First-principles data

Calculations on monoclinic YSc2In3Te4S2 in #5 with PBEsol (remark: doubtful: the cell and its end members may not have kept one structure) yield an energy of mixing from YSc2In3Te6 and YSc2In3S6 in the C2/m structure of 11.46 meV/atom.